Simulation summary

r2SCAN with a full core hole gives an O atom (neighbours Zn at 1.83 Å (which has 3 O), Zn at 1.86 Å (4 O), Zn at 1.91 Å (4 O); 2.89 Å from the defect) at an O vacancy (charge +2; the missing O was bonded to 1 In, 1 Ga and 1 Zn; nearest metals Zn at 2.2 Å, Ga at 3.0 Å, Zn at 3.4 Å, In at 3.4 Å and Zn at 3.4 Å) in amorphous InGaZnO4 of low density (5.24 g/cm³) (1 eV broadening, energy scale calibrated to ZnO's measured peak) (remark: not checked against measurements; a learned potential made the glass; the structure isn't a minimum in HSE06; includes a lasting rearrangement of the glass) an oxygen K-edge photoabsorption cross section at peak 1 of 2 of 0.85 Mb and an O K-edge XAS intensity at the top of peak 2 of 2 (as a cross section) of 0.52 Mb.